According to HISS, an O vacancy with added 2 F near the interface of amorphous SiO2 on amorphous InGaZnO4 (1.3 Å into the amorphous InGaZnO4 from interface 1) (remark: one site in one model; a lower structure may be missing; not checked against measurements) has an E_bind(2 F) referenced to free atoms, positive for binding, at EF = EV of a-InGaZnO4 of 2.87 eV and a −ΔE for the capture of 2 free F atoms, EF at midgap of a-InGaZnO4 of 6.42 eV.